Calculated properties

compound & case & theory & longest C-H bond length within the adsorbate [Å] & C-C bond length within the adsorbate [Å] & C-O bond length within the adsorbate [Å] & O-H bond length within the adsorbate [Å] \\
\hline
CH₃CH₂OH adsorbed on the (111) surface of Rh precovered with 2.5 Me-amd per nm² & 1.57 nm² cell, Me-amd: N,N'-dimethylacetamidinate & rev-vdW-DF2 & 1.11 & 1.52 & 1.43 & 0.99 \\